Calculated properties

amorphous InGaZnO4, 13 O atoms (those within 4 Å of the defect) at interstitial H (charge -1; as H on metal; nearest metals Zn at 1.7 Å, In at 1.9 Å, Zn at 2.7 Å, In at 2.9 Å and Ga at 3.3 Å); r2SCAN (remark: not checked against measurements; a learned potential made the glass; usually not the lowest form at this charge; includes a lasting rearrangement of the glass; without the cell's charged background, about 0.2 eV higher per unit of positive charge); site-averaged initial-state O 1s CLBE shift relative to the same sites without the defect -0.14 eV
Cr3Si-type OsMo3, r2SCAN lattice parameters and atomic positions; PBEsol + Boltzmann transport with a constant relaxation time (remark: the same calculation in r2SCAN missed its lab check on Hall coefficients for a constant mean free path; the mean Hall coefficient's sign depends on the scattering that is assumed); ordinary Hall coefficient R_0 in the weak-field limit at 295 K (negative for electron-like carriers) -1.08 ×10⁻¹⁰ m³/C
gas-phase ion-pair formation e⁻ + SiMe2(OMe) → SiMe(OMe)⁺ + CH3⁻ + e⁻; B2GP-PLYP-D3(BJ)//ωB97X-D3(BJ) (remark: not checked against measurements); thermodynamic threshold (T = 0 K) 10.02 eV
amorphous phase of In-Ga-Zn-O with 4:1:1 cation stoichiometry, In atom (bonded to 5 O; to 6 O without the defect; 2.28 Å from the defect) at an O vacancy (charge +2; the missing O was bonded to 4 In; nearest metals In at 2.3 Å, In at 2.3 Å, In at 2.5 Å, In at 2.6 Å and Ga at 3.7 Å); r2SCAN (remark: such values missed their lab check, which had only other elements; a learned potential made the glass); ¹¹⁵In C_Q 173 MHz; η_Q 0.52
Si at the Σ13 (510)[001] symmetric tilt grain boundary in bcc Mo, most stable interstitial site, one solute atom per 0.76 nm²; r2SCAN (remark: this method missed its lab check); impurity segregation energy with respect to the substitutional position in bulk Mo (negative = attractive) -1.05 eV
adsorbed WO2Br on W(110); r2SCAN+rVV10//rev-vdW-DF2 (remark: the same calculation in rev-vdW-DF2 missed its lab check on binding energies); Gibbs free energy change on adsorption (harmonic) at 200 °C and 10 Pa -4.32 eV; Gibbs free energy change on adsorption (harmonic) at 300 °C and 10 Pa -4.02 eV; Gibbs free energy change on adsorption (harmonic) at 400 °C and 10 Pa -3.72 eV
gas-phase reaction TaCl4 → TaCl3 + Cl; a collision-limit estimate on ωB97M(2)//PBE0-D3(BJ) with Lindemann falloff (remark: not checked against measurements; a ground state's spin is unsure); lg(k_upper / s⁻¹) at 300 °C, 100 Pa of N2 -22.0
4H-SiC in P63mc, Cl on C's site next to a vacancy of C, 4H polytype, charge +2, spin 1/2, on the quasi-cubic site of C and the quasi-cubic site of C, about C1 symmetry; r2SCAN on HSE06 geometries; total spin population on the C atoms 0.36 electrons; total spin population on the Cl atoms 0.00 electrons; total spin population on the Si atoms 0.65 electrons
otherwise H-passivated Si(110) surface, reaction SiH2Cl2(g) → SiH2Cl* + Cl* (dissociative adsorption; SiH2Cl goes to the Ge atom and Cl to the Si atom) at two bonded surface atoms (bare Si and bare Ge), surface supercell of 1.25 nm²; transition-state theory on r2SCAN+rVV10 (remark: this method missed its lab check on barriers); log10 of the surface reaction rate constant in s⁻¹, starting from the adsorbed state, at 800 °C 10.8; log10 of the surface reaction rate constant in s⁻¹, starting from the adsorbed state, at 1000 °C 10.9
gas-phase dissociative ionization e⁻ + i-C3F7OCH3 → CF3CF(O)CF3 + CH3⁺ + 2 e⁻, parent molecule: heptafluoroisopropyl methyl ether; ωB97M-V//ωB97X-D3(BJ); thermodynamic threshold (T = 0 K) 13.44 eV
wurtzite-structure Al0.83Sc0.17N with 6.25% anion-site occupancy by oxygen and 2.08% charge-compensating metal-site vacancies, zero stress, single Al39Sc8N45O3 SQS, monodomain state; r2SCAN+rVV10; clamped-ion piezoelectric constant e33 -0.47 C/m2; relaxed-ion minus clamped-ion piezoelectric constant e33 2.66 C/m2; clamped-ion elastic constant C33 406 GPa
a-Y2O3-coated a-SiO2, model's only Y atom bonded to eight O in the amorphous Y2O3 in a stack; PBEsol on HSE06 geometries (remark: atoms' shifts narrowly missed their lab check; one small model of the interface); Y 3d ΔBE (initial state) vs. the a-Y2O3 interior average 0.55 eV
α-Al2O3(0001) slab with a fluorinated surface holding 10.2 F per nm², reaction Al* + 3 F* + 3 Hacac(g) → Al vacancy + Al(acac)3(g) + 3 HF(g) at a top Al atom (originally bonded to 3 F and 3 O), reconstructed surface, 1.37 nm² cell; ωB97M-V//r2SCAN+rVV10 (remark: r2SCAN+rVV10 missed its lab check on which materials etch; the starting site has a lower form; the surface has many rebuilt forms, and lower ones may exist); ΔE_rxn per atom removed (overall reaction) 3.24 eV
Si3N4/Si(001) interface with a nearby nitrogen vacancy, 4.3 Å from interface 2 in a-Si3N4, coordinated by 3 Si; HISS (remark: one site in one model; the same calculation in HSE06 missed its lab check); effective correlation energy U_eff at charge state 0 0.97 eV
an O vacancy near the interface of amorphous HfO2 on amorphous Al2O3, 0.9 Å into the amorphous Al2O3 from interface 1, total charge +1, reaction: H in the O vacancy → the vacancy + H on a nearby anion; r2SCAN (remark: one path at one site in one model; the products have a lower arrangement; only H's modes are counted; not checked against measurements); zero-point energy contribution to the forward reaction barrier for hydrogen (¹H) -0.036 eV; ZPE(TS) − ZPE(initial state), D isotope -0.025 eV; zero-point vibrational energy correction to the reverse activation barrier, ordinary hydrogen (¹H) -0.150 eV; ZPVE correction to the reverse reaction barrier with D -0.106 eV; ΔE_ZPE (reaction, H) 0.114 eV; zero-point energy correction to the reaction energy, with deuterium 0.081 eV
a-InGaO (In:Ga = 1:1), Ga atom (bonded to 4 O; 3.83 Å from the defect) at an O vacancy holding one H (charge -1; as H on metal; the missing O was bonded to 4 In; nearest metals In at 2.1 Å, In at 2.3 Å, In at 2.3 Å, In at 2.6 Å and Ga at 3.1 Å); LAK on r2SCAN geometries (remark: such values missed their lab check; a learned potential made the glass; it may ionize in a larger cell; metals trap two of the electrons, and in HSE06 such forms are almost never as stable as charge +1); ⁷¹Ga quadrupole coupling constant (C_Q) -12.8 MHz
gaseous AuCl3⁻, doublet, anion of: gold trichloride; ωB97X-D3(BJ); energy of zero-point vibrations 0.076 eV
PH3 on the (0001) face of low-quartz SiO2 bearing 9.7 geminal silanol groups per nm², undissociated, 0.70 molecules/nm²; RPA+rSE@PBEsol//r2SCAN+rVV10 (remark: not checked against measurements); E_slab+ads − E_slab − E_ads,free -0.22 eV
a rearranged form of fluorinated wurtzite ZnO(10-10), with F, after adsorbing 4.5 HF per nm², 1.34 nm² cell; r2SCAN+rVV10 (remark: a rebuilt layer, which a real surface needn't reach; from a provisional projection); pre-modification mean ICOHP of the back bonds to Zn that survive, at surface O that becomes bonded to 1 added H -2.25 eV; ⟨ICOHP⟩ of intact O–Zn backbonds, after modification, surface O with 1 added H -1.69 eV
1T-hafnium(IV) sulfide, O replacing S; HSE06; sole stable charge state 0.00 e
baddeleyite-type hafnium(IV) oxide, Hf vacancy, N↑ − N↓ equivalent to 1 μB at q = -1 and 0 μB at q = -2, higher-lying local minimum at q = -2; DD-r2SCAN (remark: one charge is never the lowest (negative U); the host also self-traps holes; such values missed their lab check); E_em for hole capture at q = -2 (vertical, if radiative) 1.06 eV; vertical excitation energy from the VBM to the defect level, initial charge state -1 4.90 eV
gas-phase reaction AsH2(OiPr) → AsH + iPrOH; r2SCAN-D4//PBE0-D3(BJ) (remark: not checked against measurements; the products need a change of spin); ΔH‡ (298 K), one step 194.4 kJ mol⁻¹
aluminium arsenide in F-43m, intrinsic stacking fault on (111), n = 2×10²⁰ cm⁻³; r2SCAN (remark: not checked against measurements); planar fault energy 32.5 mJ/m²
the aqueous equilibrium [Ni(C3H4N2)(H2O)5]²⁺ + C3H4N2 ⇌ [Ni(C3H4N2)2(H2O)4]²⁺ + H2O, ligand, in any protonation state: pyrazole; ωB97M-V/SMD//B3LYP-D4 with no outer waters (remark: this method missed its lab check; the method's mean absolute error on like measurements is 8.1 log units); log10 K_assoc at T = 25 °C 2.4; standard-state reaction Gibbs free energy (25 °C) -13.5 kJ mol⁻¹